Computed values

ωB97M-V//r²SCAN+rVV10 run on hydroxylated monoclinic HfO₂(1̄11) slab with a terminal OH density of 2.3 nm⁻² and a bridging OH density of 2.3 nm⁻², reaction Ru(dmbd)(CO)3 → RuC9H10O3* (in which the surface's O-H bond parts; Ru(dmbd)(CO)3 = tricarbonyl(2,3-dimethylbutadiene)ruthenium), 1.31 nm² cell (remark: not checked against measurements) finished: reaction energy from the separated reactants to the adsorbed products = -0.94 eV
rev-vdW-DF2//r²SCAN+rVV10 run on bare W(110), reaction TaCl5 → TaCl4* + Cl* at a full inhibitor layer of butanethiol (bound by BuSH → C4H9S* + ½ H2; 6.1 per nm²), less one molecule per cell,, 1.48 nm² cell (remark: not checked against measurements; the inhibitors move aside, over an unknown barrier; the reference layer relaxed to a lower form) finished: reaction energy from the separated reactants to the adsorbed products = -0.84 eV
optB88-vdW//r²SCAN+rVV10 run on clean ruthenium (0001) surface, reaction [C4H6O2]H* + RuO4 → [C4H6O2]ORuO2(OH)* at a full inhibitor layer of butanoic acid (bound by nPrCOOH → C4H7O2* + ½ H2; 6.3 per nm²), 1.57 nm² cell (remark: not checked against measurements) finished: reaction energy from the separated reactants to the adsorbed products = -1.42 eV
HSE06-D3(BJ)//r²SCAN+rVV10 run on wurtzite CoO(0001) with 5.7 bridging OH per nm² (a model of cobalt's native oxide), reaction O-H* + Mo(cht)(CO)3 → O-Mo(CO)3(cht·H)* (Mo(cht)(CO)3 = tricarbonyl(cycloheptatriene)molybdenum), 1.40 nm² cell (remark: not checked against measurements) finished: reaction energy from the separated reactants to the adsorbed products = -0.07 eV
rev-vdW-DF2//r²SCAN+rVV10 run on hydroxylated hexagonal La₂O₃(0001) slab with a surface OH concentration of 10.0 nm⁻², reaction Ru(tmm)(CO)3 → RuC7H6O3* (in which the surface's O-H bond parts; Ru(tmm)(CO)3 = tricarbonyl(trimethylenemethane)ruthenium), 1.20 nm² cell (remark: not checked against measurements; the slab has a lower form; the surface has many forms, and lower ones may exist) finished: reaction energy from the separated reactants to the adsorbed products = -1.02 eV
optB88-vdW//r²SCAN+rVV10 run on amorphous SiO₂ with 4.1 OH/nm², reaction O-H* + Ru(EtCp)2 → O-Ru(EtCp)* + EtCpH (Ru(EtCp)2 = bis(ethylcyclopentadienyl)ruthenium) at a full inhibitor layer of (tert-butyl)(dimethylamino)dimethylsilane (bound by SiMe2(tBu)(NMe2) + H* → SiC6H15* + C2H7N; 2.1 per nm²), less one molecule per cell,, 1.45 nm² cell (remark: not checked against measurements; one patch of a glass that a learned potential made; the slab has a lower form) finished: reaction energy from the separated reactants to the adsorbed products = 0.64 eV, E(separated products) − E(separated reactants) = 1.83 eV
r²SCAN+rVV10 run on amorphous MoO3 with 4.1 OH per nm² (a model of molybdenum's native oxide), reaction [C2H3O2]* + MoCl5 → Cl* + [C2H3O2]MoCl4* at a full inhibitor layer of acetic acid (bound by AcOH + OH* → C2H3O2* + H2O; 4.1 per nm²), 1.46 nm² cell (remark: not checked against measurements; a structure isn't fully relaxed; one patch of a glass that a learned potential made; the reference layer relaxed to a lower form) finished: reaction energy from the separated reactants to the adsorbed products = -1.08 eV
optB88-vdW//r²SCAN+rVV10 run on clean cobalt (0001) surface, reaction RuCpEt(CO)2 → Ru(C5H5)(CO)2* + Et* (RuCpEt(CO)2 = dicarbonyl(cyclopentadienyl)(ethyl)ruthenium), 0.84 nm² cell (remark: not checked against measurements; a structure isn't fully relaxed) finished: reaction energy from the separated reactants to the adsorbed products, with the surface annealed = -2.67 eV
rev-vdW-DF2//r²SCAN+rVV10 run on 4H-SiC(0001) with each outermost Si atom capped by a single OH, reaction Ru(dmbd)(CO)3 → Ru(dmbd)(CO)2* + CO (Ru(dmbd)(CO)3 = tricarbonyl(2,3-dimethylbutadiene)ruthenium), 0.98 nm² cell (remark: not checked against measurements; on the hexagonally stacked one of this polytype's two terraces) finished: E(separated products) − E(separated reactants) = 1.17 eV
r²SCAN+rVV10 run on bare Cu(111), reaction [C5H7O2]* + Ru(PhEt)(Et-chd) → [C5H7O2]Ru(PhEt)* + Et-chd (Ru(PhEt)(Et-chd) = (1-ethyl-1,4-cyclohexadiene)(ethylbenzene)ruthenium) at a full inhibitor layer of acetylacetone (enol) (bound by Hacac → C5H7O2* + ½ H2; 2.7 per nm²), less one molecule per cell,, 1.48 nm² cell (remark: not checked against measurements) finished: E(separated products) − E(separated reactants) = -0.39 eV
rev-vdW-DF2//r²SCAN+rVV10 run on a-WO₃ surface (4.1 OH nm⁻²) representing the native oxide of tungsten, reaction O-H* + Ru(EtCp)2 → O-Ru(EtCp)* + EtCpH (Ru(EtCp)2 = bis(ethylcyclopentadienyl)ruthenium) at a full inhibitor layer of 3-hexyne (bound by hexyne + H* → C6H11*; 2.7 per nm²), less one molecule per cell,, 1.46 nm² cell (remark: not checked against measurements; one patch of a glass that a learned potential made) finished: reaction energy from the separated reactants to the adsorbed products = 1.15 eV
rev-vdW-DF2//r²SCAN+rVV10 run on bare NiSi(010), in the setting Pnma, whose b is the shortest axis, reaction Mo(CO)6 → Mo(CO)5* + CO*, 1.13 nm² cell (remark: not checked against measurements; the slab has a lower form) finished: reaction energy from the separated reactants to the adsorbed products = -1.79 eV